Simulation summary

K5Np2F12 (space group P-1, #2); r²SCAN+U; calculated band gap with spin-orbit coupling: 0.00 eV
SrMg3Sn2 (space group C2/m, #12); r2SCAN; calculated band gap with spin-orbit coupling: 0.00 eV